Simulation summary

| Compound | Case | Theory | Remark | Initial-state In 1s binding-energy shift (relative to its element's mean in the defect-free film) [eV] | Initial-state In 1s binding-energy shift (relative to the same atom without the defect) [eV] |
|---|---|---|---|---|---|
| amorphous InGaZnO4 cooled from the melt at 3 K/ps | In atom (bonded to 6 O; 2.75 Å from the defect) at interstitial H (charge +1; as a hydroxyl; nearest metals Zn at 2.6 Å, Ga at 2.6 Å, Zn at 2.7 Å, In at 2.8 Å and In at 3.2 Å) | r2SCAN | not checked against measurements; a learned potential made the glass; includes a lasting rearrangement of the glass; without the cell's charged background, about 0.2 eV higher per unit of positive charge; with the core hole its sign may differ | 0.00 | -0.10 |